Computed values

With HSE06 hybrid DFT, we obtain for SrK2S2 (P-3m1) a calculated smallest direct gap of 3.649 eV.